Computed values

[HSE06 hybrid DFT] monoclinic In(NO3)3 (Cc), oxygen-site vacancy (VO) (remark: further charges may be stable): E(+1/0) - E_VBM = 0.90 eV, E_CBM - E(+1/0) = 4.40 eV
[r²SCAN with HSE06 band edges] yavapaiite-type BaGe(PO4)2 (C2/m), interstitial oxygen (O_i) (remark: further charges may be stable): E(+1/0) - E_VBM = 1.47 eV, E_CBM - E(+1/0) = 5.07 eV, E(0/−2) - E_VBM = 3.37 eV, E_CBM - E(0/−2) = 3.17 eV
[HSE06 hybrid DFT] orthorhombic BaZn2O3 (Immm), zinc-on-barium antisite defect (ZnBa) (remark: further charges may be stable): E(0/−2) - E_VBM = 2.72 eV, E_CBM - E(0/−2) = 0.43 eV
[r2SCAN meta-GGA] c-Si, platinum-indium pair (PtSi–InSi): E(+1/0) - E_VBM = 0.27 eV, E(0/−1) - E_VBM = 0.58 eV
[HSE06 hybrid DFT] monoclinic La2Zr2O7 (C2/m), interstitial lanthanum (La_i) (remark: further charges may be stable): E(−1/−2) - E_VBM = 5.50 eV, E_CBM - E(−1/−2) = 0.14 eV
[HSE06 hybrid DFT] KC3O4N3 (C2/m), N vacancy, site 8j at 0.11 0.26 0.79: E(0/−1) - E_VBM = 1.50 eV, E_CBM - E(0/−1) = 0.11 eV
[r²SCAN+rVV10 with HSE06 band edges] rhombohedral CdAlSbTe (R3m), aluminum-on-cadmium antisite defect (AlCd): E(+1/0) - E_VBM = 1.76 eV, E_CBM - E(+1/0) = 0.01 eV
[r²SCAN with HSE06 band edges] SrTiO3 (R-3c), interstitial H (remark: By its imaginary polar vibration the perfect crystal would distort at 0 K, and these numbers are for the undistorted form): E(+1/0) - E_VBM = 3.40 eV, E_CBM - E(+1/0) = 0.00 eV
[r²SCAN with HSE06 band edges] orthorhombic MgCd2S3 (Imm2), fluorine replacing sulfur (FS), crystallographic site 2b, atomic coordinates (0, 0.5, 0.27) (remark: further charges may be stable): E(+1/−1) - E_VBM = 2.33 eV, E_CBM - E(+1/−1) = 0.45 eV
[r²SCAN with HSE06 band edges] hexagonal BaSnSi3O9 (P-6c2), tin-on-silicon antisite defect (SnSi): E(+1/0) - E_VBM = 0.91 eV, E_CBM - E(+1/0) = 4.89 eV, E(0/−1) - E_VBM = 4.93 eV, E_CBM - E(0/−1) = 0.87 eV, E(−1/−2) - E_VBM = 5.04 eV, E_CBM - E(−1/−2) = 0.75 eV
[r2SCAN meta-GGA] cubic BAs (F-43m), vacancy-carbon pair (VAs–CAs) (remark: C_As–v_As(0) can rearrange into a lower defect; at or just beyond a band edge in HSE06): E(+1/0) - E_VBM = -0.32 eV
[DD-RSH-CAM] LiBeP (P4/nmm), interstitial Li: E(+1/0) - E_VBM = 1.90 eV, E_CBM - E(+1/0) = 0.02 eV
[HSE06 hybrid DFT] cubic ordered Cd0.75Zn0.25S (P-43m), lithium replacing zinc (LiZn) (remark: further charges may be stable): E(+1/−1) - E_VBM = 0.36 eV, E_CBM - E(+1/−1) = 1.97 eV
[r²SCAN with HSE06 band edges] orthorhombic La3GaO6 (Cmc2_1), interstitial oxygen (O_i) (remark: further charges may be stable): E(+2/+1) - E_VBM = 0.78 eV, E_CBM - E(+2/+1) = 4.70 eV, E(+1/0) - E_VBM = 0.94 eV, E_CBM - E(+1/0) = 4.54 eV, E(0/−2) - E_VBM = 2.37 eV, E_CBM - E(0/−2) = 3.11 eV
[r2SCAN meta-GGA] B4 ZnO, nitrogen-lithium pair (NO–LiZn) (remark: the host may rearrange around Li_Zn–N_O(+4); the host may rearrange around Li_Zn–N_O(+2)): E(+4/+2) - E_VBM = -0.60 eV
[HSE06 hybrid DFT] monoclinic Ba2GeTe2Se2 (P2_1/m), selenium-on-germanium antisite defect (SeGe) (remark: further charges may be stable): E(+2/0) - E_VBM = 0.28 eV, E_CBM - E(+2/0) = 1.27 eV
[HSE06 hybrid DFT] Ba3Zr2O7 (I4/mmm), Nb on Zr's site (remark: further charges may be stable): E(+1/0) - E_VBM = 3.77 eV, E_CBM - E(+1/0) = 0.91 eV, E(0/−1) - E_VBM = 4.51 eV, E_CBM - E(0/−1) = 0.17 eV
[HSE06 hybrid DFT] BeSnAsP (#24), terbium substituting for tin (remark: 4f levels left out): E(0/−1) - E_VBM = 0.03 eV, E_CBM - E(0/−1) = 1.35 eV
[HSE06 hybrid DFT] Zn8Se7S (F-43m), Fe on Zn's site, site 16e at 0.62 0.62 0.62: E(+1/0) - E_VBM = 0.23 eV, E_CBM - E(+1/0) = 2.23 eV
[HSE06 hybrid DFT] Ge(SeO3)2 (P21/c), S on O's site, site 4e at 0.29 0.71 0.59: E(+4/0) - E_VBM = 1.37 eV, E_CBM - E(+4/0) = 4.45 eV
[DD-RSH-CAM] monoclinic Bi2CuSbO6 (P2_1/c), tin replacing bismuth (SnBi): E(+1/−1) - E_VBM = 2.16 eV, E_CBM - E(+1/−1) = 1.65 eV
[HSE06 hybrid DFT] monoclinic Pr4Ga2O9 (P2_1/c), magnesium replacing praseodymium (MgPr), 4e Wyckoff site, (x, y, z) = (0.17, 0.62, 0.57) (remark: 4f levels left out): E(+2/+1) - E_VBM = 1.20 eV, E_CBM - E(+2/+1) = 3.95 eV, E(+1/−1) - E_VBM = 1.52 eV, E_CBM - E(+1/−1) = 3.63 eV
[DD-RSH-CAM] monoclinic SiSe2 (P2_1/c), selenium-site vacancy (VSe), 4e Wyckoff site, (x, y, z) = (0.49, 0.19, 0.73): E(+2/0) - E_VBM = 0.62 eV, E_CBM - E(+2/0) = 3.25 eV, E(0/−1) - E_VBM = 3.26 eV, E_CBM - E(0/−1) = 0.61 eV, E(−1/−2) - E_VBM = 3.57 eV, E_CBM - E(−1/−2) = 0.30 eV
[HSE06 hybrid DFT] tetragonal Sr2MgMoO6 (I4/m), niobium replacing molybdenum (NbMo): E(+1/−1) - E_VBM = 0.83 eV, E_CBM - E(+1/−1) = 2.71 eV